Crystal	Space group	System	Method	Remark	Ionisation energy [eV]
RbTiSe2	-	(001) film, about 8 Å thick (on the ordered crystal's own axes), with Te for the outermost Se	HISS	-	5.87
Cs₂MgSnTe₄(100) surface	I4̄2m	4.5 Å film	DFT-PBEsol	-	5.20
CuGaSTe(010) surface	Cc	4.0 Å film	DFT-PBEsol	-	5.44
Zn₂In₂O₅(112̄0) surface	R3m	5.2 Å film	PBEsol+D3	-	5.40
SrMg₂As₂(101̄1) surface	P3̄m1	6.8 Å film	BEEF-vdW	-	4.10
HgZn4S3Se2	Imm2	(100) surface, 3.9 Å film	HISS	-	6.65
4H-silver monoiodide	-	2D sheet, 4 layers	DFT (LDA)	-	5.84
YHBrI	-	neutral H vacancy in a sheet, 36-atom cell	DFT-PBEsol	doubtful	3.98
InAl3PAs3	P3m1	(11-20) surface, 6.1 Å film	hybrid DFT (HSE06)	-	5.86
chalcopyrite BeGeAs₂(110) surface	-	15.3 Å film	DFT-PBEsol	-	4.96
ordered GaTe₀.₂₅Se₀.₂₅S₀.₅	-	arsenic substituting for selenium (As_{Se}) in a sheet, 1 in 4	hybrid DFT (HSE06)	doubtful	5.88
W2MoSiC4	P3m1	(11-20) surface, 4.7 Å film	DFT-PBEsol	-	4.62